Computed values

r²SCAN predicts that Fe₅NiB₆ (Amm2) has an electronic density of states near the Fermi level (within about 0.4 eV) of 0.541 states/eV per atom, a near-E_F spin polarization of -38.21 % and a largest on-site spin moment of 1.883 μ_B.
PBEsol predicts that Na substituting for Pd in PdSe2 (Pa-3) (1 in 8) has an electronic density of states near the Fermi level (within about 0.4 eV) of 0.537 states/eV per atom.
LDA gives magnesium replacing copper (Mg_Cu) (site 1 of 2) in Cu₂ZnSnO₄ (Pmm2) (sublattice concentration 1/8) (remark: doubtful: the cells may differ in a second way, such as a distortion that only some of them made, so their differences needn't come from the stated change) an electronic density of states near the Fermi level (within about 0.4 eV) of 0.383 states/eV per atom.
r²SCAN predicts that Cd substituting for In in Pd9In2Sb (P4/mmm) (1 in 8) has an electronic density of states near the Fermi level (within about 0.4 eV) of 0.581 states/eV per atom.
r²SCAN gives Ti₅Pd (P4/mmm) an electronic density of states near the Fermi level (within about 0.4 eV) of 1.193 states/eV per atom.
r²SCAN gives MgHfZn2 (P4/mmm) an electronic density of states near the Fermi level (within about 0.4 eV) of 0.344 states/eV per atom.
r²SCAN+SOC gives In substituting for Ag (6-fold site) in YAg5 (F-43m) (1 in 20) an electronic density of states near the Fermi level (within about 0.4 eV) of 0.440 states/eV per atom.
r²SCAN+SOC predicts that VW4Ge2Si8 (Fmm2) has an electronic density of states near the Fermi level (within about 0.4 eV) of 0.230 states/eV per atom.
r²SCAN gives O substituting for C (next to 3 Hf and 3 Zr) in Hf2Zr2C3 (P-1) (1 in 12) an electronic density of states near the Fermi level (within about 0.4 eV) of 0.335 states/eV per atom.
PBEsol predicts that a neutral molybdenum-on-germanium antisite (Mo_Ge) (next to 4 Ge, 3 Mo and 1 Ta) in TaMo₃Ge₇Si (Pm) (periodic cell with 24 atoms) has an electronic density of states near the Fermi level (within about 0.4 eV) of 0.292 states/eV per atom.
r²SCAN+D3(BJ) predicts that SbPTe₃ (C2/m) has an electronic density of states near the Fermi level (within about 0.4 eV) of 0.143 states/eV per atom.
rVV10 gives Cr substituting for Zr in 1T-ZrTe2 (P-3m1) (1 in 9) an electronic density of states near the Fermi level (within about 0.4 eV) of 0.311 states/eV per atom, a near-E_F spin polarization of 6.47 %, a net μ_spin per cell of 2.758 μ_B and a largest on-site spin moment of 2.949 μ_B.
r²SCAN gives potassium replacing barium (K_Ba) in Ba₂HfMoO₆ (Fm3̄m) (sublattice concentration 1/8) an electronic density of states near the Fermi level (within about 0.4 eV) of 0.281 states/eV per atom, a near-E_F spin polarization of 97.69 %, a net μ_spin per cell of 7 μ_B and a largest on-site spin moment of 1.077 μ_B.
PBEsol gives HfMoS₂TeSe (Imm2) an electronic density of states near the Fermi level (within about 0.4 eV) of 0.580 states/eV per atom and a mixing energy relative to Hf₂S₂TeSe and Mo₂S₂TeSe in the Imm2 structure of 87.97 meV per atom.
PBEsol predicts that zinc replacing aluminum (Zn_Al) in HfFePtAl (F4̄3m) (sublattice concentration 1/8) has an electronic density of states near the Fermi level (within about 0.4 eV) of 0.511 states/eV per atom, a near-E_F spin polarization of 41.28 %, a net μ_spin per cell of 7.012 μ_B and a largest on-site spin moment of 1.001 μ_B.
PBEsol gives Ti₆C₅ (C2/m) an electronic density of states near the Fermi level (within about 0.4 eV) of 0.302 states/eV per atom, a Hill shear modulus of 172.5 GPa, an E_VRH of 410.1 GPa, a Poisson's ratio ν_H in the Hill approximation of 0.189, a v_L (polycrystal) of 9.640 km/s and a S-wave velocity of the polycrystalline material of 5.972 km/s.